1. SbScSeTe2, 2D sheet: HSE06 hybrid DFT ionization energy 5.70 eV
2. Mg2MnCl6 (space group C2/m), sheet, 2 layers: r2SCAN meta-GGA ionization energy 6.90 eV
3. BiBr6CsSr (space group P312, #149), (11-20) facet, 15.3 Å thick layer: DFT (PBEsol) ionization energy 6.67 eV
4. Bi4Sb2Se4Te5 (space group Cm, #8), 2D sheet, 1-layer-thick film: DFT-LDA (remark: doubtful) ionization energy 5.33 eV
5. Br6Cs2HgPt (space group I4/mmm, #139), (100) facet, 11.7 Å thick layer: HSE06 hybrid DFT ionization energy 6.46 eV
6. CsRbZn2P2 (space group P-3m1), (11-20) surface, 6.1 Å film: HLE16 ionization energy 4.03 eV
7. Rb2LiIrH6 (space group P-3m1), (11-20) surface, 8.9 Å film: TASK ionization energy 4.00 eV
8. GaInNSb (space group Pmn21, #31), (100) facet, 9.6 Å thick layer: DFT-LDA ionization energy 4.90 eV
9. AuO2Rh (space group P63/mmc, #194), (10-10) facet, 13.3 Å thick layer: r2SCAN meta-GGA ionization energy 4.98 eV
10. hexagonal perovskite rubidium cobalt trichloride (space group P63/mmc, #194), (11-20) facet, 6.9 Å thick layer: r2SCAN meta-GGA (remark: doubtful: the run may have ended in a false, metastable or unconverged electronic or spin state) ionization energy 5.73 eV
11. ordered GaAs0.5Sb0.5 (space group P21, #4), (100) facet, 3.8 Å thick layer: HSE06 hybrid DFT (remark: doubtful: this k-mesh is coarse for a metal) ionization energy 4.72 eV
12. ordered Cd0.8Hg0.2S0.8Te0.2 (space group Cm, #8), (010) facet, 6.3 Å thick layer: r2SCAN meta-GGA ionization energy 5.83 eV
13. ordered Mg0.5Cd0.5S0.5Se0.5 (space group P3m1, #156), (11-20) facet, 6.3 Å thick layer: HSE06 hybrid DFT ionization energy 6.71 eV
14. CdCu2GeS3Te (space group Cm, #8), (010) facet, 15.8 Å thick layer: r2SCAN meta-GGA ionization energy 5.53 eV
15. gray tin (elemental tin), (311) facet, H-capped slab of thickness 9.9 Å: r2SCAN+rVV10 ionization energy 4.92 eV
16. AsO5Ta, (100) slab, thickness ≈ 10 Å, indices referred to the ordered cell, Se substituted for the outermost O: sX-LDA ionization energy 6.09 eV
17. ordered InP0.5As0.25Sb0.25 (space group P3m1, #156), (11-20) facet, 8.6 Å thick layer: HSE06 hybrid DFT ionization energy 5.36 eV
18. BiGaSe3 (space group P21/m, #11), (110) facet, 13.9 Å thick layer: HSE06 hybrid DFT ionization energy 6.25 eV
19. HfPt2S2Se4 (space group C2/m, #12), 2D sheet, 1-layer-thick film: MS-PBEl ionization energy 5.54 eV
20. strontium dioxide (space group C2/c, #15), (010) facet, 3.8 Å thick layer: r2SCAN+rVV10 ionization energy 4.70 eV
21. Cs2Ni3S4 (space group Fmmm), (110) surface, 10.1 Å film: r2SCAN meta-GGA ionization energy 3.58 eV
22. NaMnCl3 (space group R-3), (0001) surface, 12.3 Å film: r2SCAN+rVV10 ionization energy 7.08 eV
23. Ga6SeTe5 (space group Cm, #8), 2D sheet, 1-layer-thick film: HSE06+D3 (remark: doubtful) ionization energy 5.46 eV
24. ordered MoSSe0.5Te0.5 (space group Cm, #8), 2D sheet, 2L: r2SCAN meta-GGA (remark: doubtful) ionization energy 5.82 eV